harmonic transition-state theory on RPBE//rev-vdW-DF2 gives the elementary step CHOH* → HCO* + H* on the N-terminated (10-11) surface of ε-phase TaN a log₁₀ of the forward rate constant k_f (s⁻¹) at 200 °C of 6.7, a log₁₀ of the forward rate constant k_f (s⁻¹) at 300 °C of 7.7, a log₁₀ of the forward rate constant k_f (s⁻¹) at 400 °C of 8.5 and a lg(k_rev/s⁻¹) at 300 °C, site-normalised, unit coverages of -8.1.
harmonic transition-state theory on rev-vdW-DF2 gives the dissociation of adsorbed ScCl3 to adsorbed ScCl2 and Cl on Sc/Si-terminated ScSi(010) (unit cell with c < a < b) (remark: this method missed its lab check on barriers) a log₁₀ of the forward rate constant k_f (s⁻¹) at 200 °C of 4.4, a log₁₀ of the forward rate constant k_f (s⁻¹) at 300 °C of 5.9, a log₁₀ of the forward rate constant k_f (s⁻¹) at 400 °C of 6.9, a lg(k_rev/s⁻¹) at 300 °C, site-normalised, unit coverages of 10.9 and a log10 of the reaction probability per incident gas molecule at 300 °C of 0.0.